trigonal Sc3YC2S2 (P3m1), V(S)^× (next to 6 Sc), 32-atom supercell, referenced to the pure elements / r2SCAN+SOC (remark: doubtful: it includes the strain energy of another functional's geometry) / formation energy: 4.7 eV
tetragonal Co3Fe (I4/mmm), V(Fe)^×, supercell of 32 atoms, under cobalt-rich conditions / PET-OMat-S (machine-learned potential) / formation energy: 2.0 eV
Sc5GaN6 (Pmmm), neutral Sc vacancy (site 2 of 3), 48-atom cell, from the pure elements / r2SCAN-L (remark: doubtful: it includes the strain energy of another functional's geometry) / formation energy: 9.3 eV
trigonal Ru2CaO6 (P-31m), Ca(Ru)^×, 27-atom supercell, referenced to the pure elements / r2SCAN (remark: doubtful: the cells may be in different spin or electronic states, so their differences needn't come from the stated change) / formation energy: -3.5 eV